Calculated properties

formula; symmetry; functional; result
Co6OF11; Amm2; r²SCAN+U; "elastic constant (C11) 208 GPa; elastic constant (C12) 90.7 GPa; elastic constant (C13) 96.9 GPa; elastic constant (C22) 205 GPa; elastic constant (C23) 28.6 GPa; elastic constant (C33) 231 GPa"
Ca₅NbN₅; No. 8; r²SCAN; "elastic constant (C11) 149 GPa; elastic constant (C12) 61.3 GPa; elastic constant (C13) 58.8 GPa; elastic constant (C22) 161 GPa; elastic constant (C23) 58.0 GPa; elastic constant (C33) 174 GPa"
Sc₅Pt₄Zn; No. 123; r²SCAN; "elastic constant (C11) 188 GPa; elastic constant (C12) 125 GPa; elastic constant (C13) 96.6 GPa; elastic constant (C33) 180 GPa; elastic constant (C44) 55.3 GPa; elastic constant (C66) 63.8 GPa"
Tl₃AgTe₂; No. 14; r²SCAN+rVV10; "elastic constant (C11) 49.3 GPa; elastic constant (C12) 19.7 GPa; elastic constant (C13) 26.3 GPa; elastic constant (C22) 36.4 GPa; elastic constant (C23) 21.9 GPa; elastic constant (C33) 55.5 GPa"
K₂(HF)₄(HF₂)F; No. 14; r²SCAN; "elastic constant (C44) 9.7 GPa; elastic constant (C55) 9.2 GPa; elastic constant (C66) 8.8 GPa; elastic constant (C15) 0.0 GPa; elastic constant (C25) 0.2 GPa; elastic constant (C35) -0.4 GPa"
MgCo4O8; C2/m; r²SCAN+U; "elastic constant (C44) 41.2 GPa; elastic constant (C55) 36.6 GPa; elastic constant (C66) 122 GPa; elastic constant (C15) -2.6 GPa; elastic constant (C25) -1.6 GPa; elastic constant (C35) -1.3 GPa"
NiGa₂TeO₆; No. 15; r²SCAN+U; "elastic constant (C11) 203 GPa; elastic constant (C12) 105 GPa; elastic constant (C13) 94.4 GPa; elastic constant (C22) 144 GPa; elastic constant (C23) 61.9 GPa; elastic constant (C33) 237 GPa"
YCu₄ZnGa₂; No. 166; r²SCAN; "elastic constant (C11) 190 GPa; elastic constant (C12) 94.1 GPa; elastic constant (C13) 68.1 GPa; elastic constant (C33) 133 GPa; elastic constant (C44) 36.7 GPa; elastic constant (C14) -23.5 GPa"